β-Tl₂TeO₃
functional: r²SCAN+rVV10
E_f: -1.0 eV atom⁻¹

PdPt₂Te₄ (R3̄m)
functional: r²SCAN+rVV10
E_f: -0.4 eV atom⁻¹